Calculated properties

Q: What does r2SCAN give for In on Hf's site next to interstitial H in monoclinic HfO2 [P21/c] (charge 0)?
A: The Hf Bader charge (one atom, 3.1 Å from the defect center) is 2.63 e, the O Bader charge (one atom, 3.2 Å from the defect center) is -1.33 e, the O Bader charge (one atom, 3.3 Å from the defect center) is -1.31 e, the O Bader charge (one atom, 3.4 Å from the defect center) is -1.33 e, the O Bader charge (one atom, 3.6 Å from the defect center) is -1.30 e and the Hf Bader charge (one atom, 4.1 Å from the defect center) is 2.65 e.

Task: estimate the r2SCAN on r2SCAN+rVV10 geometries result for a Hf atom (bonded to 4 Br, and to 2 O of the surface) of intact adsorbed HfBr4 on amorphous SiO2 with a surface OH density of 4.1 nm⁻² (adsorbate coverage of 0.69 per nm²) (remark: one small patch, and a learned potential made the glass; the surface is metastable, as it has a lower form).
Answer: Bader atomic charge q(Hf) in the electronic ground state 2.31 e, q_Bader(Hf) with the core hole (hole charge included) 2.24 e and adsorbate's uptake of Bader electrons in response to core ionisation (overstates the charge transfer) 0.16

Task: estimate the r2SCAN on r2SCAN+rVV10 geometries result for a Hf atom (bonded to 4 O, and to O and Ru of the surface) of intact adsorbed Hf(OMe)4 on Ru(0001), with a quarter layer of O in hcp hollows (2×2) (coverage 0.99 per nm²).
Answer: Bader atomic charge q(Hf) in the electronic ground state 2.51 e, q_Bader(Hf) with the core hole (hole charge included) 2.51 e and adsorbate's uptake of Bader electrons in response to core ionisation (overstates the charge transfer) 0.72

Task: estimate the r2SCAN on r2SCAN+rVV10 geometries result for a Hf atom (in C10H9ClHf; bonded to 10 C and Cl, and to 3 Mo of the surface) of reacted HfCp2Cl2 (split into C10H9ClHf (on Mo), H (on Mo) and Cl (on Mo)) on uncovered (110) face of molybdenum (adsorbate coverage of 0.89 per nm²) (remark: other products may be lower).
Answer: Bader atomic charge q(Hf) in the electronic ground state 1.73 e, q_Bader(Hf) with the core hole (hole charge included) 1.34 e and adsorbate's uptake of Bader electrons in response to core ionisation (overstates the charge transfer) 1.17